DFT results

[r2SCAN] ThAlSbO₆ (space group #149): formation energy = -2.92 eV/atom
[r2SCAN] FrHPO₃F (space group #2): formation energy = -2.27 eV/atom
[r2SCAN+U+rVV10] CuOHF (space group #14): formation energy = -1.36 eV/atom
[r2SCAN] Zn₂Mg₂Ba (space group #139): formation energy = -0.15 eV/atom